DFT results

Within PET-OMat-S (machine-learned potential), cubic NbCrPbSrO6 [F-43m] (biaxial ε∥ = -2.25%, (001) plane) is found to have a ΔE vs. the undeformed cell of 14.29 meV atom⁻¹ and an average in-plane stress (σxx + σyy)/2 (tensile > 0) of -8.257 GPa.

Within DFT (PBEsol), ScInN2 [R-3m] (-2.4% biaxial strain in the (0001) plane, other dimensions held) is found to have a ΔE vs. the undeformed cell of 22.64 meV atom⁻¹ and an average in-plane stress (σxx + σyy)/2 (tensile > 0) of -13.46 GPa.

monoclinic ordered Na0.5Li0.5C [C2/c] (biaxial ε∥ = +1.5%, (001) plane) was studied in MACE-MPA-0 (machine-learned potential), where its ΔE vs. the undeformed cell equals 1.825 meV atom⁻¹ and its average in-plane stress (σxx + σyy)/2 (tensile > 0) equals 1.321 GPa.

Within PET-OMat-S (machine-learned potential), orthorhombic MoW2Si6 [C222] (+2% equibiaxial strain in (001), other strain components zero) is found to have a ΔE vs. the undeformed cell of 14.55 meV atom⁻¹ and an average in-plane stress (σxx + σyy)/2 (tensile > 0) of 8.110 GPa.

Within MEAM (force field), orthorhombic Ni3Fe2Mn [Pmmm] (+1.5% equibiaxial strain in (100), other strain components zero) is found to have a ΔE vs. the undeformed cell of 6.379 meV atom⁻¹ and an average in-plane stress (σxx + σyy)/2 (tensile > 0) of 5.669 GPa.

Within PBE+D3(BJ), trigonal ordered MoS0.75Se1.25 [P3m1] (biaxial ε∥ = -1.6%, (0001) plane) is found to have a ΔE vs. the undeformed cell of 7.561 meV atom⁻¹ and an average in-plane stress (σxx + σyy)/2 (tensile > 0) of -4.036 GPa.

Sn9Si3O16 [C222] (+3% biaxial strain in the (001) plane) was studied in PET-MAD-S 1.6 (machine-learned potential), where its ΔE vs. the undeformed cell equals 12.19 meV atom⁻¹ and its average in-plane stress (σxx + σyy)/2 (tensile > 0) equals 4.321 GPa.

Within PET-OMat-S (machine-learned potential), zeta′-SnAu5 (biaxial ε∥ = -0.75%, (0001) plane) is found to have a ΔE vs. the undeformed cell of 0.587 meV atom⁻¹ and an average in-plane stress (σxx + σyy)/2 (tensile > 0) of -0.690 GPa.

rhombohedral Ni3CoSi8 [R-3m] (under +1.12% shear between [1-100] and [11-20]) was studied in GFN1-xTB (tight binding), where its ΔE vs. the undeformed cell equals 0.148 meV atom⁻¹ and its shearing stress equals 0.293 GPa.

monoclinic ordered In0.125Ga0.875P0.125As0.875 [Cm] (biaxial ε∥ = +1%, (001) plane) was studied in DFT (PBE), where its ΔE vs. the undeformed cell equals 1.655 meV atom⁻¹ and its average in-plane stress (σxx + σyy)/2 (tensile > 0) equals 1.174 GPa.

Within EAM (force field), tetragonal PdCo2Fe2 [I4mm] (biaxial ε∥ = +2.25%, (100) plane) is found to have a ΔE vs. the undeformed cell of 4.375 meV atom⁻¹ and an average in-plane stress (σxx + σyy)/2 (tensile > 0) of 2.676 GPa.

Pb2MgMoO6 [I4/m] (-1% biaxial strain in the (001) plane) was studied in DFT-LDA, where its ΔE vs. the undeformed cell equals 1.625 meV atom⁻¹ and its average in-plane stress (σxx + σyy)/2 (tensile > 0) equals -2.182 GPa.